Simulation summary

Cu5S4 (I-42m)
functional: r2SCAN+rVV10, from the optical spectrum
plasma frequency ωp of the free electrons: 4.05 eV